At the HSE03 level, oxygen on the nitrogen site (ON) in N1 Y1 (space group P6<sub>3</sub>/mmc) (1 in 24) (remark: doubtful) shows a total spin magnetic moment of the cell of 1 μB.
According to LDA, a neutral Li interstitial in NbS2Cl2 (space group C2/m) (30-atom cell) (remark: doubtful) has a total spin magnetic moment of the cell of 0.000 μB and a maximum atom-resolved spin moment of 0.000 μB.
According to PBEsol, carbon on the nitrogen site (CN) (next to 6 Sc) in ordered Sc<sub>0.75</sub>In<sub>0.25</sub>N (space group P4/mmm) (1 in 16) (remark: doubtful) has a total spin magnetic moment of the cell of 0.481 μB and a maximum atom-resolved spin moment of 0.112 μB.
At the PBE level, Sn substituting for Bi in rhombohedral BiFeO3 (space group R3c) (1 in 6) (remark: doubtful) shows a total spin magnetic moment of the cell of 0.016 μB and a maximum atom-resolved spin moment of 3.514 μB.
According to PBE, silver on the magnesium site (AgMg) (site 3 of 3) in ordered Mg<sub>0.5</sub>Zn<sub>0.5</sub>O (space group P3m1) (11.1% Ag) has a total spin magnetic moment of the cell of 0.995 μB and a maximum atom-resolved spin moment of 0.299 μB.
According to PBEsol, a neutral O vacancy (next to 1 W) in WMoO6 (space group P4cc) (32-atom cell) (remark: doubtful) has a total spin magnetic moment of the cell of 0.214 μB and a maximum atom-resolved spin moment of 0.033 μB.
At the r2SCAN level, boron on the carbon site (BC) in C2 Cs2 Pd1 (space group P-3m1) (1 in 12) (remark: doubtful) shows a total spin magnetic moment of the cell of 1 μB and a maximum atom-resolved spin moment of 0.223 μB.
According to PBE+D3, carbon on the nitrogen site (CN) (site 1 of 8) in ordered Ge<sub>1.5</sub>Si<sub>1.5</sub>N<sub>4</sub> (space group Pm) (12.5% C) (remark: doubtful) has a total spin magnetic moment of the cell of 0.111 μB and a maximum atom-resolved spin moment of 0.071 μB.
According to mBJ, Cl substituting for S (site 2 of 3) in Li2CdSnS4 (space group Pmn21) (1 in 16) has a total spin magnetic moment of the cell of 1 μB and a maximum atom-resolved spin moment of 0.310 μB.
According to PBE, Hg substituting for Ag in delafossite AgCrO2 (space group R-3m) (1 in 7) (remark: not the ground state) has a total spin magnetic moment of the cell of 20 μB and a maximum atom-resolved spin moment of 2.799 μB.
At the PBE level, silicon on the aluminum site (SiAl) in ordered Al<sub>0.5</sub>Ga<sub>0.5</sub>As (space group I-4m2) (1 in 8) (remark: doubtful) shows a total spin magnetic moment of the cell of 0.085 μB and a maximum atom-resolved spin moment of 0.010 μB.
According to r2SCAN, a neutral chlorine vacancy defect (VCl) in Cl3 Cs2 F3 Tl2 (space group R3m) (30-atom cell) has a total spin magnetic moment of the cell of 1 μB and a maximum atom-resolved spin moment of 0.159 μB.
At the PBE level, arsenic on the sulfur site (AsS) (site 1 of 4) in ordered Na<sub>0.5</sub>Li<sub>0.5</sub>MnS<sub>2</sub> (space group Pmm2) (6.25% As) (remark: not the ground state) shows a total spin magnetic moment of the cell of 30.54 μB and a maximum atom-resolved spin moment of 3.850 μB.
At the PBEsol level, Pb substituting for In in CuPt-ordered InAlP2 (space group R3m) (1 in 7) (remark: doubtful: the moment doesn't fit the electron count, so bands are partly filled on this k-mesh) shows a total spin magnetic moment of the cell of 0.635 μB and a maximum atom-resolved spin moment of 0.076 μB.
At the r2SCAN level, a neutral Mg vacancy in Mg2GeO4 (space group Fd-3m) (28-atom cell) shows a total spin magnetic moment of the cell of 2 μB and a maximum atom-resolved spin moment of 0.331 μB.
At the PBEsol level, Al substituting for Si (site 4 of 5) in GeSi5N8 (space group Pm) (10% Al) (remark: doubtful: the moment doesn't fit the electron count, so bands are partly filled on this k-mesh) shows a total spin magnetic moment of the cell of 0.518 μB and a maximum atom-resolved spin moment of 0.106 μB.
At the PBEsol level, a neutral germanium vacancy defect (VGe) (next to 4 Si) in ordered Ge<sub>0.4</sub>Si<sub>0.6</sub> (space group Cm) (30-atom cell) (remark: doubtful) shows a total spin magnetic moment of the cell of 0.360 μB and a maximum atom-resolved spin moment of 0.042 μB.
According to r2SCAN, a neutral B vacancy in w-BN (space group P63mc) (48-atom cell) has a total spin magnetic moment of the cell of 3 μB and a maximum atom-resolved spin moment of 0.386 μB.
According to PBEsol+U, Cr substituting for Mo in wolframite-type MnMoO4 (space group P2/c) (1 in 4) has a total spin magnetic moment of the cell of 1.995 μB and a maximum atom-resolved spin moment of 3.440 μB.
At the MS2 level, C substituting for N (next to 6 Al) in Sc4Al3N7 (space group Immm) (14.3% C) (remark: doubtful) shows a total spin magnetic moment of the cell of 0.214 μB and a maximum atom-resolved spin moment of 0.057 μB.
At the LDA level, zinc on the indium site (ZnIn) in ordered In<sub>0.5</sub>Ga<sub>0.5</sub>S (space group P6<sub>3</sub>mc) (1 in 8) (remark: doubtful) shows a total spin magnetic moment of the cell of 0.005 μB and a maximum atom-resolved spin moment of 0.001 μB.
According to RPBE, La substituting for Sr in cubic SrTiO3 (space group Pm-3m) (1 in 8) (remark: doubtful) has a total spin magnetic moment of the cell of 0.148 μB and a maximum atom-resolved spin moment of 0.019 μB.
According to LDA, a substitutional tellurium impurity at the chlorine site in Ti<sub>2</sub>N<sub>2</sub>ClBr (space group R3m) (1/4 substitution) (remark: doubtful: the moment doesn't fit the electron count, so bands are partly filled on this k-mesh) has a total spin magnetic moment of the cell of 0.719 μB and a maximum atom-resolved spin moment of 0.421 μB.
At the PBEsol+D3(BJ) level, Pb substituting for In (next to 1 In and 3 Te) in In2Ga2STe3 (space group P3m1) (1 in 8) (remark: doubtful: the moment doesn't fit the electron count, so bands are partly filled on this k-mesh) shows a total spin magnetic moment of the cell of 0.687 μB and a maximum atom-resolved spin moment of 0.161 μB.
According to LDA, gallium on the zinc site (GaZn) in O4 Sn3 Zn1 (space group I4mm) (1 in 4) has a total spin magnetic moment of the cell of 1 μB and a maximum atom-resolved spin moment of 0.523 μB.
At the PBE level, a neutral nitrogen vacancy defect (VN) in Al1 N1 (36-atom cell) shows a total spin magnetic moment of the cell of 0.998 μB and a maximum atom-resolved spin moment of 0.041 μB.
According to PBE+D3(BJ), oxygen on the nitrogen site (ON) (site 2 of 2) in β-Si<sub>3</sub>N<sub>4</sub> (1 in 16) (remark: doubtful) has a total spin magnetic moment of the cell of 0.111 μB and a maximum atom-resolved spin moment of 0.006 μB.
According to PBEsol+U, Mn substituting for Na in TlNaF2 (space group R-3m) (1 in 7) (remark: doubtful: the moment doesn't fit the electron count, so bands are partly filled on this k-mesh) has a total spin magnetic moment of the cell of 4.889 μB and a maximum atom-resolved spin moment of 4.652 μB.
At the r2SCAN level, a neutral Sb vacancy (site 1 of 3) in In3GaPSb3 (space group Pmm2) (32-atom cell) shows a total spin magnetic moment of the cell of 0.926 μB and a maximum atom-resolved spin moment of 0.093 μB.
At the optB88-vdW level, titanium on the scandium site (TiSc) in half-Heusler ScPdSb (1 in 8) (remark: doubtful) shows a total spin magnetic moment of the cell of 0.333 μB and a maximum atom-resolved spin moment of 0.214 μB.
At the HSE06 level, nitrogen on the sulfur site (NS) in zinc blende ZnS (space group F-43m) (25% N) (remark: doubtful) shows a total spin magnetic moment of the cell of 0.111 μB and a maximum atom-resolved spin moment of 0.025 μB.
At the LDA level, lead on the bismuth site (PbBi) in Al2 Bi2 Cl8 Cu2 S3 (space group P6<sub>3</sub>/m) (1 in 4) (remark: doubtful) shows a total spin magnetic moment of the cell of 0.142 μB and a maximum atom-resolved spin moment of 0.034 μB.